Computed values

* YRu2Cu3 (P6/mmm): PBEsol+SOC DOS near EF (about ±0.2 eV) 0.870 states/eV per atom
* Rh4NiCu (P3m1), -0.8% uniaxial strain along [0001]: r²SCAN DOS near EF (about ±0.2 eV) 1.085 states/eV per atom, spin polarization near the Fermi level -16.02 %, highest spin magnetic moment among all atomic sites 1.018 Bohr magnetons